r2SCAN predicts that a (001)-oriented NbPd6Ag surface in #123 has an adsorption energy of whole H2 in r2SCAN of -0.37 eV.

HSE06 predicts that Fe5(PO4)4 in #2 has a largest atomic moment of 3.92 μB, a magnetisation of 0.00 T and a lead of parallel spins over the best other order of -8 meV per magnetic atom.

r2SCAN predicts that GaTaO4 in #12 has a formation energy of -2.7 eV per atom.

r²SCAN+rVV10 gives a (111)-oriented PrBeN surface in #63 a surface energy of 1.2 J/m².

r²SCAN, against HSE06's band edges predicts that interstitial Li in Zn2TiO4 in P4322 has a defect's donor level, below the conduction-band bottom of 0.51 eV and a defect's deepest level, from the nearer band edge of 0.51 eV.

r²SCAN+rVV10 gives a (100)-oriented NaGaTe2 surface in #140 a surface energy of 0.3 J/m².

r2SCAN gives interstitial H in Er2Pd3Al9 in Cmcm (remark: 4f moments left out) a binding energy of one added H atom of -0.42 eV, a volume that one added H atom takes up of 2.4 Å³ and a change of the cell's net moment with one H atom added of 0.00 μB.

r2SCAN predicts that a (001)-oriented B11 TiAu surface has a surface energy of 1.6 J/m².

r2SCAN predicts that Sc2CuGe in #11 has a formation energy of -0.6 eV per atom.

r²SCAN+rVV10 predicts that a (11-20)-oriented K6CdTe4 surface in #186 has a surface energy of 0.3 J/m².

the study of a defect (r²SCAN, along one configuration coordinate) predicts that Sb replacing Sn in SnS2 in #227 has a width of the defect's emission band at half its height, at 300 K of 0.38 eV and a defect's Huang-Rhys factor of 14.1.

r2SCAN gives the (110) surface of Gd2Hf2O7 in Fd-3m an ionization energy of 5.7 eV.